Calculated properties

Task: estimate the r2SCAN+rVV10 result for a surface Si atom (bonded to 4 Ni and Si, and to N and Si of the adsorbate; 0.1 Å above the adsorbate-free surface's top heavy atom) beside intact adsorbed SiH3(NiPr2) on clean (010)-oriented NiSi surface (Pnma convention, b shorter than a and c) (adsorbate coverage of 0.89 per nm²) (remark: the thin slab distorts; the surface is metastable, as it has a lower form).
Answer: length of the shortest silicon–nickel bond 2.32 angstrom, maximum Si–Ni bond length 2.54 angstrom, bonded Si–Si distance 2.49 angstrom, r(Si_surf–N_ads) 2.17 angstrom and d(Si–Si) to the adsorbate 2.62 angstrom